{"formula": "a-In-Ga-O (cation ratio In:Ga = 1:5)", "case": "O atom (bonded to 3 Ga at 1.87 to 1.96 Å), quenched structure 7, no defects", "xc": "HSE06 on r2SCAN geometries", "remark": "such values missed their lab check; a learned potential made the glass; the sign means little, as η is near 1", "oxygen-17 quadrupolar coupling C_Q [MHz]": 4.59}
{"formula": "Ga2O3 with an amorphous structure", "case": "O atom (bonded to 3 Ga at 1.83 to 1.90 Å), quenched structure 7, no defects", "xc": "r2SCAN", "remark": "such values missed their lab check; a learned potential made the glass", "oxygen-17 quadrupolar coupling C_Q [MHz]": 4.39, "η (EFG)": 0.06}
{"formula": "amorphous 2:1:3 indium-gallium-zinc oxide", "case": "O atom (bonded to 1 In and 3 Zn; to 4 Zn without the defect; 2.99 Å from the defect) at an O vacancy holding one H (charge -1; as H on metal; the missing O was bonded to 1 Ga and 3 Zn; nearest metals Ga at 1.8 Å, Zn at 1.9 Å, Zn at 2.5 Å, Zn at 2.9 Å and Zn at 3.3 Å)", "xc": "LAK on r2SCAN geometries", "remark": "such values missed their lab check; a learned potential made the glass; it may ionize in a larger cell; metals trap two of the electrons, and in HSE06 such forms are almost never as stable as charge +1", "oxygen-17 quadrupolar coupling C_Q [MHz]": -2.59}
{"formula": "amorphous 5:1:6 indium-gallium-zinc oxide", "case": "O atom (bonded to 2 In and 2 Zn; 2.65 Å from the defect) at interstitial H (charge -1; as a hydroxyl; nearest metals In at 2.7 Å, Zn at 2.7 Å, Ga at 2.8 Å, Zn at 2.8 Å and Zn at 3.3 Å)", "xc": "LAK on r2SCAN geometries", "remark": "such values missed their lab check; a learned potential made the glass; it may ionize in a larger cell; metals trap two of the electrons, and in HSE06 such forms are almost never as stable as charge +1", "oxygen-17 quadrupolar coupling C_Q [MHz]": 5.53}
{"formula": "a-Ga-Zn-O (cation ratio Ga:Zn = 2:1)", "case": "O atom (bonded to 1 Ga and 2 Zn; 3.39 Å from the defect) at interstitial H (charge -1; as a hydroxyl; nearest metals Zn at 2.2 Å, Zn at 2.5 Å, Ga at 2.5 Å, Ga at 2.7 Å and Ga at 2.7 Å)", "xc": "LAK on r2SCAN geometries", "remark": "such values missed their lab check; a learned potential made the glass; the structure isn't a minimum in HSE06; metals trap two of the electrons; includes a lasting rearrangement of the glass", "oxygen-17 quadrupolar coupling C_Q [MHz]": 5.49}
{"formula": "a-In-Ga-O (cation ratio In:Ga = 1:2)", "case": "O atom (neighbours Ga at 1.88 Å (which has 4 O), Ga at 2.01 Å (5 O), In at 2.16 Å (5 O), In at 2.45 Å (5 O); 1.63 Å from the defect) at an O vacancy (charge +2; the missing O was bonded to 2 In and 1 Ga; nearest metals In at 2.1 Å, Ga at 2.2 Å, In at 2.5 Å, In at 2.9 Å and In at 3.1 Å)", "xc": "r2SCAN", "remark": "such values missed their lab check; a learned potential made the glass; includes a lasting rearrangement of the glass", "oxygen-17 quadrupolar coupling C_Q [MHz]": 2.83, "η (EFG)": 0.21}
{"formula": "amorphous In-Ga oxide (In:Ga = 3:1)", "case": "O atom (bonded to 2 In and 1 Ga at 1.82 to 2.08 Å), defect-free, quenched sample 7", "xc": "r2SCAN", "remark": "such values missed their lab check; a learned potential made the glass", "oxygen-17 quadrupolar coupling C_Q [MHz]": 5.64, "η (EFG)": 0.52}
{"formula": "low-density amorphous InGaZnO4 (5.53 g/cm³)", "case": "O atom (bonded to 1 In, 1 Ga and 1 Zn; 1.65 Å from the defect) at two interstitial H from a split H2 (charge 0; as one H on metal and a hydroxyl; the metals nearest to either H are Zn at 1.7 Å, Zn at 1.7 Å, Zn at 2.3 Å, Ga at 2.4 Å and Ga at 2.6 Å)", "xc": "HSE06 on r2SCAN geometries", "remark": "such values missed their lab check; a learned potential made the glass", "oxygen-17 quadrupolar coupling C_Q [MHz]": 5.07}
{"formula": "a-Ga-Zn-O (cation ratio Ga:Zn = 1:5)", "case": "O atom (of a hydroxyl; neighbours Zn at 2.00 Å (which has 4 O), Zn at 2.01 Å (4 O), Zn at 2.04 Å (4 O); H at 0.975 Å; 0.98 Å from the defect) at interstitial H (charge -1; as a hydroxyl; nearest metals Zn at 2.2 Å, Zn at 2.4 Å, Zn at 2.4 Å, Zn at 2.4 Å and Zn at 2.8 Å)", "xc": "LAK on r2SCAN geometries", "remark": "such values missed their lab check; a learned potential made the glass; it may ionize in a larger cell; metals trap two of the electrons, and in HSE06 such forms are almost never as stable as charge +1; includes a lasting rearrangement of the glass", "oxygen-17 quadrupolar coupling C_Q [MHz]": -6.05, "η (EFG)": 0.10}
{"formula": "a-Ga-Zn-O (cation ratio Ga:Zn = 1:1)", "case": "O atom (bonded to 1 Ga and 2 Zn at 1.82 to 1.93 Å), quenched structure 6, no defects", "xc": "HSE06 on r2SCAN geometries", "remark": "such values missed their lab check; a learned potential made the glass", "oxygen-17 quadrupolar coupling C_Q [MHz]": 5.16}
{"formula": "a-In-Ga-O (cation ratio In:Ga = 2:1)", "case": "O atom (bonded to 2 In and 1 Ga; to 3 In and 1 Ga without the defect; 2.89 Å from the defect) at an O vacancy (charge +2; the missing O was bonded to 2 In and 1 Ga; nearest metals In at 2.0 Å, In at 2.1 Å, Ga at 2.4 Å, In at 2.9 Å and Ga at 3.4 Å)", "xc": "HSE06 on r2SCAN geometries", "remark": "such values missed their lab check; a learned potential made the glass; includes a lasting rearrangement of the glass", "oxygen-17 quadrupolar coupling C_Q [MHz]": 4.48}
{"formula": "a-Ga-Zn-O (cation ratio Ga:Zn = 1:2)", "case": "O atom (bonded to 4 Zn; 3.25 Å from the defect) at interstitial H (charge +1; as a hydroxyl; nearest metals Zn at 2.2 Å, Ga at 2.5 Å, Zn at 2.5 Å, Zn at 2.9 Å and Ga at 3.0 Å)", "xc": "LAK on r2SCAN geometries", "remark": "such values missed their lab check; a learned potential made the glass", "oxygen-17 quadrupolar coupling C_Q [MHz]": 2.96}
{"formula": "amorphous 1:3:2 indium-gallium-zinc oxide", "case": "O atom (bonded to 1 In, 1 Ga and 2 Zn at 1.86 to 2.26 Å), quenched structure 8, no defects", "xc": "r2SCAN", "remark": "such values missed their lab check; a learned potential made the glass", "oxygen-17 quadrupolar coupling C_Q [MHz]": -2.57, "η (EFG)": 0.63}
{"formula": "a-Ga-Zn-O (cation ratio Ga:Zn = 5:1)", "case": "O atom (bonded to 3 Ga; 3.83 Å from the defect) at interstitial H (charge +1; as a hydroxyl; nearest metals Ga at 2.3 Å, Zn at 2.4 Å, Zn at 2.8 Å, Ga at 3.0 Å and Ga at 3.3 Å)", "xc": "HSE06 on r2SCAN geometries", "remark": "such values missed their lab check; a learned potential made the glass", "oxygen-17 quadrupolar coupling C_Q [MHz]": 6.10}
{"formula": "a-In-Zn-O (cation ratio In:Zn = 1:5)", "case": "O atom (bonded to 4 Zn; 2.97 Å from the defect) (the lower in coupling of 2 such) at an O vacancy holding one H (charge +1; as H on metal; the missing O was bonded to 4 Zn; nearest metals Zn at 1.9 Å, Zn at 2.0 Å, Zn at 2.0 Å, Zn at 2.6 Å and In at 3.0 Å)", "xc": "HSE06 on r2SCAN geometries", "remark": "such values missed their lab check; a learned potential made the glass; the sign means little, as η is near 1", "oxygen-17 quadrupolar coupling C_Q [MHz]": -1.56}
{"formula": "a-In-Zn-O (cation ratio In:Zn = 5:1)", "case": "O atom (bonded to 4 In at 2.12 to 2.39 Å), quenched structure 3, no defects", "xc": "HSE06 on r2SCAN geometries", "remark": "such values missed their lab check; a learned potential made the glass; the sign means little, as η is near 1", "oxygen-17 quadrupolar coupling C_Q [MHz]": 2.82}
{"formula": "amorphous 2:3:1 indium-gallium-zinc oxide", "case": "O atom (bonded to 1 In and 2 Ga; 3.48 Å from the defect) at an O vacancy (charge +2; the missing O was bonded to 2 Ga and 1 Zn; nearest metals Ga at 1.7 Å, Ga at 2.3 Å, Zn at 2.5 Å, Ga at 3.4 Å and Zn at 3.7 Å)", "xc": "LAK on r2SCAN geometries", "remark": "such values missed their lab check; a learned potential made the glass; includes a lasting rearrangement of the glass", "oxygen-17 quadrupolar coupling C_Q [MHz]": -3.85}
{"formula": "amorphous In-Zn oxide (In:Zn = 1:3)", "case": "O atom (bonded to 1 In and 3 Zn; 3.43 Å from the defect) at an O vacancy holding one H (charge +1; as H on metal; the missing O was bonded to 1 In and 3 Zn; nearest metals Zn at 1.8 Å, Zn at 2.0 Å, In at 2.4 Å, Zn at 2.5 Å and Zn at 3.0 Å)", "xc": "LAK on r2SCAN geometries", "remark": "such values missed their lab check; a learned potential made the glass", "oxygen-17 quadrupolar coupling C_Q [MHz]": 3.18}
{"formula": "amorphous 3:1:1 indium-gallium-zinc oxide", "case": "O atom (bonded to 3 In and 1 Zn; 3.40 Å from the defect) at an O vacancy (charge +2; the missing O was bonded to 2 In and 1 Ga; nearest metals Ga at 2.1 Å, In at 2.2 Å, In at 2.3 Å, In at 3.2 Å and Zn at 3.3 Å)", "xc": "LAK on r2SCAN geometries", "remark": "such values missed their lab check; a learned potential made the glass; includes a lasting rearrangement of the glass", "oxygen-17 quadrupolar coupling C_Q [MHz]": -3.05}
{"formula": "amorphous In-Ga-Zn oxide (In:Ga:Zn = 1:1:2)", "case": "O atom (bonded to 1 In, 1 Ga and 1 Zn; 2.75 Å from the defect) at an O vacancy (charge +2; the missing O was bonded to 1 Ga and 3 Zn; nearest metals Zn at 2.2 Å, Zn at 2.3 Å, Zn at 2.3 Å, Ga at 2.7 Å and Zn at 3.2 Å)", "xc": "r2SCAN", "remark": "such values missed their lab check; a learned potential made the glass", "oxygen-17 quadrupolar coupling C_Q [MHz]": 3.25, "η (EFG)": 0.67}
{"formula": "amorphous 1:3:6 indium-gallium-zinc oxide", "case": "O atom (bonded to 1 In and 2 Ga; 2.97 Å from the defect) at interstitial H (charge -1; as H on metal; nearest metals Ga at 1.6 Å, Ga at 2.0 Å, Ga at 2.9 Å, In at 3.0 Å and Zn at 3.3 Å)", "xc": "r2SCAN", "remark": "such values missed their lab check; a learned potential made the glass; usually not the lowest form at this charge", "oxygen-17 quadrupolar coupling C_Q [MHz]": 5.90, "η (EFG)": 0.32}
{"formula": "amorphous 3:2:1 indium-gallium-zinc oxide", "case": "O atom (bonded to 3 In at 2.06 to 2.26 Å), quenched structure 8, no defects", "xc": "HSE06 on r2SCAN geometries", "remark": "such values missed their lab check; a learned potential made the glass; the sign means little, as η is near 1", "oxygen-17 quadrupolar coupling C_Q [MHz]": -5.39}
{"formula": "a-In-Zn-O (cation ratio In:Zn = 1:2)", "case": "O atom (bonded to 1 In and 2 Zn; 3.70 Å from the defect) at interstitial H (charge -1; as a hydroxyl; nearest metals Zn at 2.5 Å, Zn at 2.5 Å, In at 2.7 Å, In at 2.9 Å and Zn at 3.0 Å)", "xc": "r2SCAN", "remark": "such values missed their lab check; a learned potential made the glass; it may ionize in a larger cell; metals trap two of the electrons, and in HSE06 such forms are almost never as stable as charge +1; includes a lasting rearrangement of the glass", "oxygen-17 quadrupolar coupling C_Q [MHz]": 5.31, "η (EFG)": 0.54}
{"formula": "amorphous 1:2:1 indium-gallium-zinc oxide", "case": "O atom (bonded to 1 In, 1 Ga and 1 Zn; 2.97 Å from the defect) at interstitial H (charge +1; as a hydroxyl; nearest metals Zn at 2.3 Å, In at 2.4 Å, Ga at 2.6 Å, In at 2.6 Å and Ga at 2.8 Å)", "xc": "LAK on r2SCAN geometries", "remark": "such values missed their lab check; a learned potential made the glass", "oxygen-17 quadrupolar coupling C_Q [MHz]": 4.28}
{"formula": "amorphous 1:4:1 indium-gallium-zinc oxide", "case": "O atom (bonded to 2 In and 2 Ga at 1.89 to 2.47 Å), quenched structure 8, no defects", "xc": "HSE06 on r2SCAN geometries", "remark": "such values missed their lab check; a learned potential made the glass", "oxygen-17 quadrupolar coupling C_Q [MHz]": 3.87}
{"formula": "amorphous In-Ga-Zn oxide (In:Ga:Zn = 4:1:1)", "case": "O atom (bonded to 3 In; 1.81 Å from the defect) at interstitial H (charge -1; as a hydroxyl; nearest metals In at 2.5 Å, In at 2.7 Å, In at 2.8 Å, In at 3.2 Å and In at 3.3 Å)", "xc": "HSE06 on r2SCAN geometries", "remark": "such values missed their lab check; a learned potential made the glass; metals trap two of the electrons, and in HSE06 such forms are almost never as stable as charge +1; includes a lasting rearrangement of the glass", "oxygen-17 quadrupolar coupling C_Q [MHz]": 4.36}
{"formula": "a-In-Zn-O (cation ratio In:Zn = 2:1)", "case": "O atom (bonded to 3 In and 1 Zn; 3.21 Å from the defect) at interstitial H (charge -1; as H on metal; nearest metals In at 1.7 Å, Zn at 1.8 Å, In at 2.1 Å, In at 3.3 Å and In at 3.4 Å)", "xc": "LAK on r2SCAN geometries", "remark": "such values missed their lab check; a learned potential made the glass; usually not the lowest form at this charge; the sign means little, as η is near 1", "oxygen-17 quadrupolar coupling C_Q [MHz]": -2.15}
{"formula": "In2O3 with an amorphous structure", "case": "O atom (bonded to 4 In at 2.11 to 2.33 Å), quenched structure 6, no defects", "xc": "HSE06 on r2SCAN geometries", "remark": "such values missed their lab check; a learned potential made the glass", "oxygen-17 quadrupolar coupling C_Q [MHz]": 1.93}
{"formula": "amorphous 2:1:2 indium-gallium-zinc oxide", "case": "O atom (bonded to 1 In and 3 Zn; 3.05 Å from the defect) at interstitial H (charge +1; as a hydroxyl; nearest metals Zn at 2.3 Å, Ga at 2.5 Å, Zn at 2.5 Å, In at 2.7 Å and Ga at 2.9 Å)", "xc": "HSE06 on r2SCAN geometries", "remark": "such values missed their lab check; a learned potential made the glass", "oxygen-17 quadrupolar coupling C_Q [MHz]": 2.98}
{"formula": "amorphous In-Ga-Zn oxide (In:Ga:Zn = 3:1:2)", "case": "O atom (bonded to 1 In, 1 Ga and 1 Zn; 2.89 Å from the defect) at an O vacancy holding two H (charge +2; as one H on metal and a hydroxyl; the missing O was bonded to 1 In and 2 Zn; nearest metals Zn at 1.9 Å, Zn at 2.0 Å, In at 2.1 Å, In at 3.3 Å and Ga at 3.4 Å)", "xc": "r2SCAN", "remark": "such values missed their lab check; a learned potential made the glass; the sign means little, as η is near 1", "oxygen-17 quadrupolar coupling C_Q [MHz]": -4.07, "η (EFG)": 0.97}